Simulation summary

formula & symmetry & case & functional & result \\
\hline
monoclinic Zn$_4$BeMgS$_6$ & #8 & +2% uniaxial strain along [100] & HSE06 & lattice constant a 6.697 Å; b 11.29 Å; c 6.183 Å; crystal density 3.461 g/cm3; average nearest-neighbor distance ⟨d$_{NN}$⟩ 2.260 Å; distance from sulfur to the closest atom in its first coordination shell 2.119 Å \\
LaMnNP & P4/nmm & spins alternating (110) planes & LDA & density of states within about 0.4 eV of the Fermi energy 0.628 states/eV per atom; maximum spin magnetic moment on a single atom 0.312 μB \\
MoIr5 & Cmmm & - & PBEsol & volume per atom 14.2 Å³/atom \\
orthorhombic Zn$_3$STe$_2$ & #44 & - & Stillinger-Weber (force field) & volume per atom 25.4 Å³/atom \\